formula; symmetry; functional; result
tetragonal KTaF6; P4_2/mcm; r2SCAN; high-frequency dielectric constant ε_∞ 2.03
Zr6MoSb2; P-62m; phonons alone in r2SCAN, at 300 K; electron mean free path λ (300 K) 2.1 nm